First-principles data

RhSi in No. 62, helium in an interstitial position, most stable site, He next to 4 Si and 5 Rh | r2SCAN | He LVM energy (lowest of 3 modes, fixed host) 74 meV | He LVM energy (middle of 3 modes, fixed host) 89 meV | ħω_max of the three He modes (fixed host) 98 meV